| Crystal | Space group | Case | Functional | Result |
|---|---|---|---|---|
| HgCdAs2P2 | P41, tetragonal | temperature: 600, bands: hse06, carriers: electrons, doping: 19 | phonons at Γ and the response to a field (r2SCAN) | static dielectric constant εs (AMSET input) 15.4; effective energy of the polar optical phonons 11 meV |
| (121)-oriented Dy4MgAl3B16 surface | Pmm2, orthorhombic | - | r2SCAN | specific surface energy 2.17 J m-2 |
| Ba3BN3 | Pmma, orthorhombic | - | r2SCAN | volume per atom 21.1 Å³/atom |
| HfZr2O3 | P-62m, hexagonal | - | r2SCAN | bulk modulus B0 213 GPa |
| RuOs | Pmma, orthorhombic | - | r2SCAN | electrical resistivity at 300 K 7.5 uOhm cm |
| AgAl3As2Se2 | P-4m2, tetragonal | - | Boltzmann equation in the hybrid HSE06 | proportion of lattice thermal conductivity due to interband phonon tunnelling at 300 K (Boltzmann transport, HSE06) 3.46 %; anisotropy factor κ_lat(max)/κ_lat(min) at T = 300 K from the BTE with the HSE06 hybrid functional 3.13; phonon thermal conductivity κph in the direction where it is lowest, from the Boltzmann equation with HSE06 at 300 K 1.33 W/mK; average phonon broadening relative to mode frequency at 300 K from the BTE with the HSE06 hybrid functional 2.24 %; directionally averaged HSE06 κL at 300 K 3.2 W/mK |
| Sc2O | I41/amd, tetragonal | - | r2SCAN | formation energy per atom -2.14 eV atom⁻¹ |
| BaHfTe3 | Pnma, orthorhombic | temperature: 300 | derived from AMSET without the carriers' screening of phonons (r2SCAN's bands fitted to HSE06's, with spin-orbit coupling), and from the phonons' Boltzmann equation (r2SCAN+rVV10) | ZT_max (n-type, T = 600 K, κph scaled from 300 K) 1.04 |